[r2SCAN meta-GGA] TcTa2B2 (space group P4/mbm): V/N = 11.8 Å3/atom
[r²SCAN, against HSE06's band edges] ZnInS2Cl (space group I-4), Li on Zn's site: dopant acceptor ionisation energy from the valence-band edge = 0.69 eV, trap depth of the deepest defect level, relative to the nearest band edge = 0.69 eV
[r2SCAN meta-GGA] Hf3Re2N (space group P4132), (110) surface: specific surface energy = 2.53 J m⁻²
[r2SCAN meta-GGA] Be2TiC2 (space group P-3m1), H(i) defect: binding energy for single-H insertion = -1.30 eV, change in cell volume induced by one extra hydrogen atom = 2.8 Å³, M_tot(host cell + one H atom) − M_tot(host cell) = 0.00 μB